Formula	Space group	System	Method	Remark	Result	experimental value
aluminum nitride (10-10)/magnesium silicon arsenide (100) heterointerface	-	-	r²SCAN+rVV10 with HSE06 band edges	-	valence offset (film less substrate) -2.28 eV; conduction offset (film less substrate) 1.61 eV	-
indium fluoride (0001) covered by PdHg(101)	-	-	r²SCAN+rVV10	this method failed a lab check: work of separation	work of separation 0.566 J/m²	-
tantalum(110)–N-ended ε-Fe2N-type ditantalum nitride (11−21) interface	-	-	r²SCAN+rVV10	-	work of separation 4.23 J/m²; work of adhesion (at most twice the metal's surface energy) 4.23 J/m²; contact angle 61.3 degrees; spacing 1.29 Å	-
lanthanum monosulfide (100) covered by copper(100), coincidence cell 2	-	-	r²SCAN+rVV10	-	work of separation 1.66 J/m²; shortest distance across 2.71 Å; contact potential 2.58 eV	-
I4/mcm W2B(001) on P4/nmm WO3(001)	-	-	r²SCAN+rVV10	-	shortest distance across 2.09 Å; interface dipole -0.371 eV	-
ScTaNi2Al2	C2/m	-	r2SCAN	the magnetic order is undecided	net magnetic moment 0.00 μB/atom	-
copper indium sulfide (110)/hexagonal silicon nitride (10-10) heterointerface	-	-	r²SCAN+rVV10 with HSE06 band edges	-	valence offset (film less substrate) 1.73 eV; conduction offset (film less substrate) -2.87 eV	-
barium fluoride (111)/magnesium heptaboride (001) heterointerface, coincidence cell 2	-	-	r²SCAN+rVV10 with HSE06 band edges	-	valence offset (film less substrate) -5.31 eV; conduction offset (film less substrate) 1.37 eV	-
lutetium borate	P31, #144	-	r2SCAN	-	density 7.51 g/cm³; energy above competing phases 88 meV/atom; cohesive energy 7.05 eV/atom	LuBO3 (phase not stated): density = 6.9 g/cm³
strontium fluoride (110)/copper indium diselenide (110) heterointerface	-	-	r²SCAN+rVV10 with HSE06 band edges	-	valence offset (film less substrate) -4.61 eV; conduction offset (film less substrate) 3.72 eV	-
monolayer tungsten disulfide in contact with niobium diselenide	-	-	r²SCAN+rVV10 with HSE06 band edges	this method failed a lab check: a barrier's change between two contacts, against spectra	electron barrier 1.73 eV; hole barrier 0.336 eV	-
tungsten diselenide (0001)/Bi2GeTe4(0001) heterointerface	-	-	r²SCAN+rVV10 with HSE06 band edges	-	valence offset (film less substrate) 0.0903 eV; conduction offset (film less substrate) 1.16 eV	-
monolayer platinum disulfide in contact with gold(110)	-	-	r²SCAN+rVV10	-	unrelaxed work of separation 0.882 J/m²; spacing 2.34 Å; work function of the contact 5.08 eV; change of vacuum level on adding the sheet 0.000320 eV	-
nickel(001)–orthorhombic perovskite-type calcium stannate (001) interface	-	-	r²SCAN+rVV10	-	spacing 1.11 Å	-
W9Re	P4/mmm, #123	-	r2SCAN	-	volume 15.8 Å³/atom	-
Co2MnSi(110)/strontium hafnate (001) Schottky contact	-	-	r²SCAN+rVV10 with HSE06 band edges	this method failed a lab check: a barrier's change between two metals on one substrate	electron barrier 1.88 eV; hole barrier 3.86 eV	-
MoTe2 on WSe2	-	-	r²SCAN+rVV10 with HSE06 band edges	this method failed a lab check: barrier for holes	hole barrier from the lower sheet into the upper -0.125 eV	-
ordered In0.8Ga0.2N	P21, #4	carriers: electrons	HSE06 with spin-orbit coupling where it matters, over all directions	-	mean electron effective mass 0.09 m_e	-
strontium disulfide (112) covered by bismuth indate (100)	-	-	r²SCAN+rVV10	-	work of separation 1.35 J/m²; shortest distance across 2.42 Å; interface dipole 0.614 eV	-
Sr3Ta4O12	Im-3	-	r2SCAN	-	density 7.68 g/cm³; energy above competing phases 26 meV/atom; cohesive energy 6.98 eV/atom; states at Fermi level 0.18 per eV per atom	-
amorphous Al0.7Y0.3O0.91N0.39 on 4H-SiC	-	-	dielectric-dependent PBE0	a learned potential made the glass	calculated insulator gap 5.01 eV	-
Rh3InSn	R-3m, #166	(10-11) face	r2SCAN	-	work function 4.54 eV	-
hafnium trisulfide (001) covered by lithium hydroxide (001)	-	-	r²SCAN+rVV10	-	work of separation 0.246 J/m²; shortest distance across 2.67 Å; interface dipole -0.307 eV	-
F-43m CuI(111)A on R-3m B(10-11)	-	-	r²SCAN+rVV10 with HSE06 band edges	-	valence offset (film less substrate) -1.05 eV; conduction offset (film less substrate) -0.544 eV	-
lithium chloride (100)/ruthenium disulfide (100) heterointerface	-	-	r²SCAN+rVV10 with HSE06 band edges	-	valence offset (film less substrate) -2.59 eV; conduction offset (film less substrate) 3.56 eV	-
lead iodide (0001) [4H polytype]/hafnium disulfide (0001) heterointerface	-	-	r²SCAN+rVV10 with HSE06 band edges	-	valence offset (film less substrate) 0.256 eV; conduction offset (film less substrate) 0.608 eV	-
Ti3CN	R3m, #160	-	r²SCAN+rVV10	-	density 4.90 g/cm³; cohesive energy 6.76 eV/atom; states at Fermi level 0.446 per eV per atom	-
yttrium/Cd2SeTe(001)	-	-	r²SCAN with HSE06 band edges	this method failed a lab check: a barrier's change between two contacts on one III–V crystal; this method failed a lab check: a barrier's change between two nitrides or other such compounds on Si or Ge	electron barrier -0.330 eV; hole barrier 1.43 eV	-
RbDyO2(10-14) covered by zinc germanium phosphide (110)	-	-	r²SCAN+rVV10	-	work of separation 0.723 J/m²; shortest distance across 1.80 Å; interface dipole 2.44 eV	-
Im-3m W(110) on Pnnm Ti2Se(010)	-	-	r²SCAN+rVV10	-	work of separation 4.04 J/m²; shortest distance across 2.49 Å; contact potential 1.20 eV	-
magnesium bromide (0001) covered by Co2MnSi(211), coincidence cell 2	-	-	r²SCAN+rVV10	this method failed a lab check: work of separation	work of separation 0.317 J/m²	-
WC-type ruthenium monoboride	-	-	r2SCAN	-	shear modulus 193 GPa; Young's modulus 483 GPa	-